1. N,N'-diisopropylacetamidine adsorbed on bare Cu(111), associative (non-dissociative) adsorption at 0.67 nm⁻²: r2SCAN+rVV10 shortest adsorbate–surface N–Cu distance 2.07 Å, largest change in C–N bond distance upon adsorption 0.073 Å, largest change in N–H bond distance upon adsorption 0.014 Å, largest C-C bond length change, adsorbed minus free molecule -0.014 Å